Calculated properties

Task: estimate the HSE06 result for interstitial Sc in diamond cubic Si [Fd-3m] (charge +2, spin 1/2, about C3v symmetry).
Answer: net spin magnetization summed over all Sc sites 0.35 electrons and net spin magnetization summed over all Si sites 0.65 electrons